First-principles data

When NaAg4Cl5 (I4/mmm) is calculated with GFN1-xTB (tight binding), the effective mass of electrons is 0.98 m0.
We ran r2SCAN+D3(BJ) on H3 Hf3 I3 Se2 Te1 (Cm) (remark: doubtful) and found that its effective mass of electrons is 0.64 m0.
When Cl5 In3 Na2 (C2/m) is calculated with GGA-PBEsol (remark: doubtful), the effective mass of electrons is 0.41 m0.
When Cs6OPo2 (P-3m1) is calculated with MS-B86bl, the effective mass of electrons is 0.28 m0.
When Cd3 Se2 Te2 Zn1 (R3m) is calculated with GGA-PBEsol (remark: doubtful: the gap is so narrow that the bands may be inverted), the effective mass of electrons is 0.04 m0.
When Ge1 Sr2 (Fm3̄m) is calculated with GGA-PBEsol (remark: doubtful: the gap is so narrow that the bands may be inverted), the effective mass of electrons is 0.52 m0.
When Al1 Nb1 O6 Pb1 Sr1 (F4̄3m) is calculated with LAK, the effective mass of electrons is 1.22 m0.
We ran r2SCAN+D3(BJ) on As3 S6 Sc1 (R3m) and found that its effective mass of electrons is 0.25 m0.
When Ag2 S3 Si1 (Cmc2₁) is calculated with r²SCAN, the effective mass of electrons is 0.24 m0.
When Mg4 Se5 Zn1 (R3̄m) is calculated with LDA, the effective mass of electrons is 0.25 m0.
We ran rVV10 on N1 Sb1 Te1 (P2₁/c) and found that its effective mass of electrons is 0.66 m0.
We ran rSCAN on Al2 Ga1 P2 Sb1 (I4̄m2) and found that its effective mass of electrons is 0.34 m0.
When Al4 Cl4 S3 Se1 (P1) is calculated with rMS-RPBEl (remark: doubtful), the effective mass of electrons is 0.52 m0.
We ran BEEF-vdW on GaAl3P2Sb2 (Cm) and found that its effective mass of electrons is 0.20 m0.
We ran LDA on Ge1 Hf1 O8 Sn2 (C2/m) and found that its effective mass of electrons is 0.28 m0.
When Al7P3AsSb3 (R3m) is calculated with GGA-PBEsol (remark: doubtful: the gap is so narrow that the bands may be inverted), the effective mass of electrons is 0.37 m0.
When Al1 Ga1 In1 P3 (Cm) is calculated with AM05, the effective mass of electrons is 0.36 m0.
We ran LDA (VWN) on Ba3 Mg1 O4 (Cmmm) and found that its effective mass of electrons is 0.57 m0.
When AuAsO4 (I-4) is calculated with optB88-vdW, the effective mass of electrons is 2.25 m0.
When AlGa2SbO7 (Cm) is calculated with r²SCAN, the effective mass of electrons is 0.38 m0.
When Mg3ScGaO6 (R3m) is calculated with SOGGA, the effective mass of electrons is 0.46 m0.
When Ca2 Mg6 Sb6 Sr1 (P3̄1m) is calculated with BLYP, the effective mass of electrons is 0.30 m0.
When Al1 In1 O6 W1 (P312) is calculated with r2SCAN-L, the effective mass of electrons is 1.09 m0.
When KAlTe2 (I-42d) is calculated with LDA, the effective mass of electrons is 0.22 m0.
When KNaS (P63/mmc) is calculated with AM05, the effective mass of electrons is 0.29 m0.
We ran HISS on Ag2 Ba1 Se4 Si1 (I4̄2m) and found that its effective mass of electrons is 0.20 m0.
We ran SOGGA11 on F3 Na3 O3 W1 (R3) and found that its effective mass of electrons is 4.24 m0.
We ran vdW-DF-cx on Ba1 Li2 Na2 P2 (R3̄m) and found that its effective mass of electrons is 0.37 m0.
When Be1 Mg3 Se2 Te2 (Pmm2) is calculated with GGA-PBEsol, the effective mass of electrons is 0.20 m0.
When Ba2 O7 P2 (C2/m) is calculated with r²SCAN, the effective mass of electrons is 0.55 m0.
We ran r²SCAN on Cd1 Ge1 Rb2 S4 (I4̄) and found that its effective mass of electrons is 0.40 m0.
When Ag1 As1 In2 S2 (I4̄m2) is calculated with r2SCAN+rVV10 (remark: doubtful: the gap is so narrow that the bands may be inverted), the effective mass of electrons is 0.05 m0.